First-principles data

Calculations on Li2PdO2 (space group Immm) (-0.75% uniaxial strain along [010]) with GGA-PBE yield an E_strain of 0.232 meV atom⁻¹ and a tension-positive uniaxial stress of -0.921 GPa.
Calculations on trigonal GeSi3 (space group P3m1, #156) (under biaxial strain of -3% in the (0001) plane, other dimensions fixed) with PET-OMat-S (machine-learned potential) yield an E_strain of 26.40 meV atom⁻¹ and a direction-averaged in-plane stress σip (positive for tension) of -7.041 GPa.
With PET-MAD-S 1.6 (machine-learned potential), we obtain for rutile tin(IV) oxide (space group P42/mnm, #136) (under biaxial strain of -0.8% in the (001) plane) an E_strain of 1.549 meV atom⁻¹ and a direction-averaged in-plane stress σip (positive for tension) of -2.609 GPa.
With PET-OMat-S (machine-learned potential), we obtain for Ti2InC MAX phase (under biaxial strain of +2% in the (0001) plane, other dimensions fixed) an E_strain of 12.05 meV atom⁻¹ and a direction-averaged in-plane stress σip (positive for tension) of 6.083 GPa.
Calculations on cubic dimagnesium silicate (space group Fd-3m, #227) (+0.8% [001] uniaxial strain) with rigid-ion Morse (force field) yield an E_strain of 0.425 meV atom⁻¹ and a tension-positive uniaxial stress of 1.748 GPa.
Calculations on fluorite-type lanthanum dihydride (space group Fm-3m, #225) (under biaxial strain of -1% in the (001) plane) with PET-MAD-S 1.6 (machine-learned potential) yield an E_strain of 0.932 meV atom⁻¹ and a direction-averaged in-plane stress σip (positive for tension) of -0.938 GPa.
Calculations on trigonal SnSi3 (space group P3m1, #156) (under biaxial strain of -2.4% in the (0001) plane) with PET-OMat-S (machine-learned potential) yield an E_strain of 13.61 meV atom⁻¹ and a direction-averaged in-plane stress σip (positive for tension) of -3.942 GPa.
Calculations on hcp lanthanum metal (space group P63/mmc, #194) (under biaxial strain of -0.75% in the (10-10) plane) with PET-MAD-S 1.6 (machine-learned potential) yield an E_strain of 0.812 meV atom⁻¹ and a direction-averaged in-plane stress σip (positive for tension) of -0.443 GPa.